Simulation summary

Tl4H3F, free-standing 2D crystal | revPBE (remark: doubtful: the cell and its end members may not have kept one structure) | energy of mixing from TlF and TlH as such sheets: 6.258 meV/atom